First-principles data

amorphous GaZnO_x (Ga/Zn = 2/1), O atom (bonded to 2 Ga and 1 Zn; to 2 Ga and 2 Zn without the defect; 2.50 Å from the defect) at an O vacancy (charge +2; the missing O was bonded to 2 Ga and 1 Zn; nearest metals Ga at 2.0 Å, Ga at 2.3 Å, Zn at 2.5 Å, Ga at 3.1 Å and Ga at 3.4 Å) | LAK on r2SCAN geometries (remark: such values missed their lab check; a learned potential made the glass; includes a lasting rearrangement of the glass; the sign means little, as η is near 1) | quadrupole coupling C_Q of ¹⁷O: 4.08 MHz